Computed values

When the Ru_C defect in C in Fd3̄m, cubic (neutral) is calculated with r2SCAN + T-matrix and Boltzmann transport (remark: this method missed its lab check; rough, as it's largely extrapolated to long waves), the κ_L at 300 K with 1 × 10²¹ defects/cm³ is 132 W/(m K).

When Al on Zn's site in wurtzite ZnO in P63mc (charge +1, no free-carrier scattering, 1e20 defects/cm³, averaged over directions) is calculated with PBEsol (partly with r2SCAN force constants) + T-matrix and Boltzmann transport (remark: the same calculation in r2SCAN missed its lab check on dopants that give free carriers; the defect's scattering is probably a little low), the LTC at 300 K with the defect modelled solely by changes in interatomic force constants is 40.9 W/(m K).

When the Oᵢ defect in β-Si₃N₄ (charge -2, no free-carrier scattering, 1e20 defects/cm³, averaged over directions) is calculated with HSE06 (partly with r2SCAN force constants) + T-matrix and Boltzmann transport (remark: the same calculation in r2SCAN missed its lab check on dopants that give free carriers; the defect's scattering is probably a little low; this method makes the pure crystal's conductivity far too high), the 300 K lattice thermal conductivity with phonon MFPs boundary-limited to 20 nm is 18.1 W/(m K), the 300 K lattice thermal conductivity with phonon MFPs boundary-limited to 100 nm is 36.6 W/(m K) and the 300 K lattice thermal conductivity with phonon MFPs boundary-limited to 1000 nm is 70.8 W/(m K).

When As on Si's site in 4H-SiC in P63mc (4H polytype, quasi-cubic (k) Si site, charge +1, no free-carrier scattering, 1e20 defects/cm³, averaged over directions) is calculated with HSE06 (partly with r2SCAN force constants) + T-matrix and Boltzmann transport (remark: the same calculation in r2SCAN missed its lab check on dopants that give free carriers), the lattice thermal conductivity κ_L at 300 K in the mass-only approximation for defect scattering is 240 W/(m K).

When Ge on Al's site in zinc-blende AlAs in F-43m (charge +1, no free-carrier scattering, 1e20 defects/cm³) is calculated with PBEsol (partly with r2SCAN force constants) + T-matrix and Boltzmann transport (remark: the same calculation in r2SCAN missed its lab check on dopants that give free carriers; the defect's scattering is probably a little low), the 300 K lattice thermal conductivity with phonon MFPs boundary-limited to 20 nm is 7.23 W/(m K), the 300 K lattice thermal conductivity with phonon MFPs boundary-limited to 100 nm is 16.8 W/(m K) and the 300 K lattice thermal conductivity with phonon MFPs boundary-limited to 1000 nm is 33.1 W/(m K).

We ran HSE06 (partly with r2SCAN force constants) + T-matrix and Boltzmann transport on a vanadium dopant on an Al site in α-Al₂O₃ (charge -1, 3 unpaired electrons, no free-carrier scattering, 1e20 defects/cm³, averaged over directions) (remark: the same calculation in r2SCAN missed its lab check on dopants that give free carriers; the defect's scattering is probably a little low; leaves out scattering by the defect's spin or reorientation) and found that its 300 K lattice thermal conductivity with phonon MFPs boundary-limited to 20 nm is 11.6 W/(m K), its 300 K lattice thermal conductivity with phonon MFPs boundary-limited to 100 nm is 19.0 W/(m K) and its 300 K lattice thermal conductivity with phonon MFPs boundary-limited to 1000 nm is 28.0 W/(m K).

When the Sb_B defect in cubic BAs in F4̄3m, cubic (neutral, 1e20 defects/cm³) is calculated with HSE06 (partly with r2SCAN force constants) + T-matrix and Boltzmann transport (remark: the same calculation in r2SCAN missed its lab check; rough, as its electronic state depends on the k-points; rough, as an atom is too loosely held to be harmonic; the force constants are rough), the 300 K lattice thermal conductivity with phonon MFPs boundary-limited to 20 nm is 17.4 W/(m K), the 300 K lattice thermal conductivity with phonon MFPs boundary-limited to 100 nm is 40.2 W/(m K) and the 300 K lattice thermal conductivity with phonon MFPs boundary-limited to 1000 nm is 63.6 W/(m K).

When the Si_B defect in zinc-blende BP in F4̄3m, cubic (charge +1, no free-carrier scattering) is calculated with r2SCAN + T-matrix and Boltzmann transport (remark: this method missed its lab check on dopants that give free carriers), the lattice contribution to the thermal conductivity at 300 K with 1 × 10¹⁷ defects per cm³ is 472 W/(m K), the lattice thermal conductivity κ_L (300 K, 1e18 defects/cm³) is 467 W/(m K), the lattice thermal conductivity at 300 K for a defect concentration of 1 × 10¹⁹ cm⁻³ is 425 W/(m K), the phonon thermal conductivity at 300 K and a defect density of 1 × 10²⁰ cm⁻³ is 292 W/(m K) and the κ_L at 300 K with 1 × 10²¹ defects/cm³ is 135 W/(m K).

We ran PBEsol (partly with r2SCAN force constants) + T-matrix and Boltzmann transport on the S_N defect in GaN (charge +1, no free-carrier scattering, 1e20 defects/cm³, averaged over directions) (remark: the same calculation in r2SCAN missed its lab check on dopants that give free carriers; the defect's scattering is probably a little low) and found that its 300 K lattice thermal conductivity with phonon MFPs boundary-limited to 20 nm is 16.8 W/(m K), its 300 K lattice thermal conductivity with phonon MFPs boundary-limited to 100 nm is 39.7 W/(m K) and its 300 K lattice thermal conductivity with phonon MFPs boundary-limited to 1000 nm is 84.2 W/(m K).

We ran HSE06 (partly with r2SCAN force constants) + T-matrix and Boltzmann transport on the Sn_P defect in InP (charge -1, no free-carrier scattering) (remark: the same calculation in r2SCAN missed its lab check on dopants that give free carriers; the defect's scattering is probably a little low) and found that its lattice contribution to the thermal conductivity at 300 K with 1 × 10¹⁷ defects per cm³ is 71.1 W/(m K), its lattice thermal conductivity κ_L (300 K, 1e18 defects/cm³) is 66.8 W/(m K), its lattice thermal conductivity at 300 K for a defect concentration of 1 × 10¹⁹ cm⁻³ is 49.9 W/(m K), its phonon thermal conductivity at 300 K and a defect density of 1 × 10²⁰ cm⁻³ is 28.4 W/(m K) and its κ_L at 300 K with 1 × 10²¹ defects/cm³ is 13.6 W/(m K).

When Sb on B's site in BN in F-43m (charge +1, 1 unpaired electron, no free-carrier scattering) is calculated with PBEsol (partly with r2SCAN force constants) + T-matrix and Boltzmann transport (remark: the same calculation in r2SCAN missed its lab check on dopants that give free carriers; the defect's scattering is probably a little low; leaves out scattering by the defect's spin or reorientation; from a small supercell, whose images affect the defect strongly), the lattice contribution to the thermal conductivity at 300 K with 1 × 10¹⁷ defects per cm³ is 861 W/(m K), the lattice thermal conductivity κ_L (300 K, 1e18 defects/cm³) is 816 W/(m K), the lattice thermal conductivity at 300 K for a defect concentration of 1 × 10¹⁹ cm⁻³ is 638 W/(m K), the phonon thermal conductivity at 300 K and a defect density of 1 × 10²⁰ cm⁻³ is 258 W/(m K) and the κ_L at 300 K with 1 × 10²¹ defects/cm³ is 59.3 W/(m K).

We ran PBEsol (partly with r2SCAN force constants) + T-matrix and Boltzmann transport on Sr on In's site in bixbyite In2O3 in Ia-3 (S6-symmetric In site, charge -1, no free-carrier scattering, 1e20 defects/cm³) (remark: the same calculation in r2SCAN missed its lab check on dopants that give free carriers; the defect's scattering is probably a little low) and found that its 300 K lattice thermal conductivity with phonon MFPs boundary-limited to 20 nm is 3.42 W/(m K), its 300 K lattice thermal conductivity with phonon MFPs boundary-limited to 100 nm is 5.55 W/(m K) and its 300 K lattice thermal conductivity with phonon MFPs boundary-limited to 1000 nm is 9.26 W/(m K).

When the F_N defect in InN (charge +2, no free-carrier scattering, 1e20 defects/cm³, averaged over directions) is calculated with PBEsol (partly with r2SCAN force constants) + T-matrix and Boltzmann transport (remark: the same calculation in r2SCAN missed its lab check on dopants that give free carriers; the defect's scattering is probably a little low; the host's gap nearly or wholly closes in this functional), the 300 K lattice thermal conductivity with phonon MFPs boundary-limited to 20 nm is 8.90 W/(m K), the 300 K lattice thermal conductivity with phonon MFPs boundary-limited to 100 nm is 18.1 W/(m K) and the 300 K lattice thermal conductivity with phonon MFPs boundary-limited to 1000 nm is 32.3 W/(m K).

When the Mg_Ga defect in GaSb (charge -1, no free-carrier scattering, 1e20 defects/cm³) is calculated with PBEsol (partly with r2SCAN force constants) + T-matrix and Boltzmann transport (remark: the same calculation in r2SCAN missed its lab check on dopants that give free carriers; the host's gap nearly or wholly closes in this functional), the lattice thermal conductivity κ_L at 300 K in the mass-only approximation for defect scattering is 27.1 W/(m K).

We ran PBEsol (partly with r2SCAN force constants) + T-matrix and Boltzmann transport on Sn on Mg's site in MgO in Fm-3m (charge +2, no free-carrier scattering) (remark: the same calculation in r2SCAN missed its lab check on dopants that give free carriers; the defect's scattering is probably a little low) and found that its lattice contribution to the thermal conductivity at 300 K with 1 × 10¹⁷ defects per cm³ is 54.2 W/(m K), its lattice thermal conductivity κ_L (300 K, 1e18 defects/cm³) is 53.9 W/(m K), its lattice thermal conductivity at 300 K for a defect concentration of 1 × 10¹⁹ cm⁻³ is 51.4 W/(m K), its phonon thermal conductivity at 300 K and a defect density of 1 × 10²⁰ cm⁻³ is 38.3 W/(m K) and its κ_L at 300 K with 1 × 10²¹ defects/cm³ is 16.4 W/(m K).

When the Liᵢ defect in ZnInGaO₄ in R3m, rhombohedral (ordered model, charge +1, no free-carrier scattering, 1e20 defects/cm³, averaged over directions) is calculated with HSE06 (partly with r2SCAN force constants) + T-matrix and Boltzmann transport (remark: the same calculation in r2SCAN missed its lab check on dopants that give free carriers; the defect's scattering is probably a little low; the real, disordered material conducts heat much less well), the phonon thermal conductivity at 300 K including only the defect's force-constant perturbation and not its mass is 22.4 W/(m K).

We ran r2SCAN + T-matrix and Boltzmann transport on the Tiᵢ defect in Si (charge +1, 3 unpaired electrons, no free-carrier scattering, 1e20 defects/cm³) (remark: this method missed its lab check on dopants that give free carriers; leaves out scattering by the defect's spin or reorientation) and found that its 300 K lattice thermal conductivity with phonon MFPs boundary-limited to 20 nm is 13.4 W/(m K), its 300 K lattice thermal conductivity with phonon MFPs boundary-limited to 100 nm is 27.1 W/(m K) and its 300 K lattice thermal conductivity with phonon MFPs boundary-limited to 1000 nm is 48.8 W/(m K).

We ran r2SCAN + T-matrix and Boltzmann transport on the Y_Ge defect in Ge (charge +1, Y relaxed off the site, no free-carrier scattering) (remark: this method missed its lab check on dopants that give free carriers; rough, as it's largely extrapolated to long waves; rough, as an atom is too loosely held to be harmonic; sensitive to a small gap between the defect's levels) and found that its κ_L at 300 K with 1 × 10²¹ defects/cm³ is 6.80 W/(m K).

When the As_P defect in zinc-blende AlP in F4̄3m, cubic (neutral, 1e20 defects/cm³) is calculated with HSE06 (partly with r2SCAN force constants) + T-matrix and Boltzmann transport (remark: the same calculation in r2SCAN missed its lab check), the lattice thermal conductivity κ_L at 300 K in the mass-only approximation for defect scattering is 65.6 W/(m K) and the LTC at 300 K with the defect modelled solely by changes in interatomic force constants is 103 W/(m K).

When the C_Be defect in wurtzite BeO in P6₃mc, hexagonal (charge -4, C relaxed off the site, like an interstitial beside a vacancy, no free-carrier scattering, 1e20 defects/cm³, averaged over directions) is calculated with HSE06 (partly with r2SCAN force constants) + T-matrix and Boltzmann transport (remark: the same calculation in r2SCAN missed its lab check on dopants that give free carriers), the lattice thermal conductivity κ_L at 300 K in the mass-only approximation for defect scattering is 371 W/(m K).

When the Zr_Ga defect in β-Ga₂O₃ (octahedral Ga site, charge +1, no free-carrier scattering, 1e20 defects/cm³, averaged over directions) is calculated with r2SCAN + T-matrix and Boltzmann transport (remark: this method missed its lab check on dopants that give free carriers; the defect's scattering is probably a little low), the LTC at 300 K with the defect modelled solely by changes in interatomic force constants is 16.6 W/(m K).

We ran HSE06 (partly with r2SCAN force constants) + T-matrix and Boltzmann transport on Sr on Al's site in wurtzite AlN in P63mc (charge -1, no free-carrier scattering, averaged over directions) (remark: the same calculation in r2SCAN missed its lab check on dopants that give free carriers; the defect's scattering is probably a little low) and found that its lattice contribution to the thermal conductivity at 300 K with 1 × 10¹⁷ defects per cm³ is 337 W/(m K), its lattice thermal conductivity κ_L (300 K, 1e18 defects/cm³) is 318 W/(m K), its lattice thermal conductivity at 300 K for a defect concentration of 1 × 10¹⁹ cm⁻³ is 247 W/(m K), its phonon thermal conductivity at 300 K and a defect density of 1 × 10²⁰ cm⁻³ is 115 W/(m K) and its κ_L at 300 K with 1 × 10²¹ defects/cm³ is 33.0 W/(m K).

When the Ni_Si defect in zinc-blende GeSi (ordered model, neutral) is calculated with PBEsol (partly with r2SCAN force constants) + T-matrix and Boltzmann transport (remark: the same calculation in r2SCAN missed its lab check; rough, as its electronic state depends on the k-points; the real, disordered material conducts heat much less well; the force constants are rough; sensitive to a small gap between the defect's levels), the lattice contribution to the thermal conductivity at 300 K with 1 × 10¹⁷ defects per cm³ is 106 W/(m K), the lattice thermal conductivity κ_L (300 K, 1e18 defects/cm³) is 92.8 W/(m K), the lattice thermal conductivity at 300 K for a defect concentration of 1 × 10¹⁹ cm⁻³ is 59.4 W/(m K) and the phonon thermal conductivity at 300 K and a defect density of 1 × 10²⁰ cm⁻³ is 22.7 W/(m K).

We ran HSE06 (partly with r2SCAN force constants) + T-matrix and Boltzmann transport on the P_In defect in InAs (charge +2, no free-carrier scattering, 1e20 defects/cm³) (remark: the same calculation in r2SCAN missed its lab check on dopants that give free carriers) and found that its lattice thermal conductivity κ_L at 300 K in the mass-only approximation for defect scattering is 22.2 W/(m K).